Formula & Space group & Case & Method & Result \\
\hline
Cu$_{4}$Ag$_{3}$ & I4/mmm & -3% biaxial strain in the (001) plane & WC & average DOS within approximately ±0.2 eV of the Fermi level 0.299 states/eV per atom \\
Re$_{5}$Si & Cmmm & on the lattice of Re5Ga & AM05 & average DOS within approximately ±0.2 eV of the Fermi level 1.022 states/eV per atom \\
CuAu$_{3}$Cr$_{2}$ & P4/mmm & on the lattice of Cr2Co3Cu & OFR2 & average DOS within approximately ±0.2 eV of the Fermi level 0.811 states/eV per atom; near-E$_{F}$ spin polarization -0.94 %; largest atomic spin magnetic moment 0.332 Bohr magnetons \\
InCuGe$_{2}$O$_{6}$ & R3 & - & PBEsol & average DOS within approximately ±0.2 eV of the Fermi level 0.463 states/eV per atom \\
PtNbHfS$_{6}$ & P3m1 & - & r2SCAN+D3(BJ) & average DOS within approximately ±0.2 eV of the Fermi level 0.260 states/eV per atom \\
Hf$_{3}$Sc$_{2}$N$_{4}$ & P-3m1 & - & PBEsol & average DOS within approximately ±0.2 eV of the Fermi level 0.320 states/eV per atom \\
PtTe & R-3m & +2.25% shear strain between [11-20] and [1-100] & vdW-DF-C09 & average DOS within approximately ±0.2 eV of the Fermi level 0.465 states/eV per atom; mean magnitude of the group velocity on the Fermi surface 8.022 10⁵ m/s \\
Al$_{3}$Au$_{3}$Zr$_{2}$Sc & Amm2 & +2% biaxial strain in the (001) plane, other dimensions held & rSCAN & average DOS within approximately ±0.2 eV of the Fermi level 0.408 states/eV per atom \\